Simulation summary

Q: What does r2SCAN ΔSCF on r2SCAN+rVV10 geometries give for a C atom (in C2H7NOZr; bonded to 3 H and N; one of 2 alike) of the adsorbed product of the step (O)2Zr(NMe2)2* + H2O → (O)2Zr(NMe2)(OH)* + HNMe2 (earlier: Zr(NMe2)4 binds at O-H and loses NMe2 as HNMe2, then the grafted group loses NMe2 as HNMe2 to another O-H) on hydroxylated monoclinic ZrO2 (-111) facet with 4.5 μ-OH groups per nm² (θ = 0.75 nm⁻²) (remark: not checked against measurements; the product may have lower forms)?
A: The carbon 1s core-level binding-energy shift relative to gas-phase TDMAZ C bonded to 3 H and N, averaged over 8 atoms is -1.18 eV, the initial-state part of the C 1s shift (relative to C bonded to 3 H and N in gaseous Zr(NMe2)4, a mean over 8 such atoms) is -0.15 eV and the C 1s CLS, final-state part, vs. C bonded to 3 H and N in Zr(NMe2)4(g), 8-atom average of such atoms is -1.03 eV.

Q: What does HSE06 ΔSCF on r2SCAN+rVV10 geometries give for a C atom (bonded to 3 F and C; one of 2 alike) of intact adsorbed hexafluoroacetylacetone (enol) on hydroxylated h-La2O3(0001) with 10.0 OH nm⁻² (θ = 0.83 nm⁻²) (remark: not checked against measurements; one of several forms of this termination; the surface is metastable, as it has a lower form; a bond of the surface opens; a little less sure, as it converged slowly)?
A: The core-level shift of C 1s with respect to the C bonded to 3 F and C in gaseous hexafluoroacetylacetone, averaged over 2 such atoms is -3.23 eV.

Task: estimate the PBEsol ΔSCF on r2SCAN geometries result for a complex of a sulfur-for-carbon substitution and a titanium-for-silicon substitution in 4H-SiC (4H polytype, charge +2, on the C site with 4 Si at 1.89 Å and the Si site with 4 C at 1.88 to 1.89 Å, atom: C with 3 Si at 1.85 to 1.89 Å and 1 Ti at 1.97 Å, 2.0 Å from the defect) (remark: such values missed their lab check).
Answer: C 1s core-level shift relative to the same site in the perfect crystal 0.27 eV and C 1s XPS chemical shift vs. the mean of all carbon sites in the defect-free crystal 0.24 eV

Task: estimate the RPBE ΔSCF on r2SCAN+rVV10 geometries result for a C atom (bonded to H and 2 C; one of 5 alike) of intact adsorbed PhSH on Ru(0001) with a quarter monolayer of atomic oxygen adsorbed at hcp hollows in a (2×2) arrangement (θ = 0.99 nm⁻²) (remark: not checked against measurements; at best metastable, as a reacted form is lower).
Answer: core-level C 1s binding-energy shift (relative to C bonded to H and 2 C in gaseous PhSH, a mean over 5 such atoms, after adding the adsorbate-free surface's work function) -0.80 eV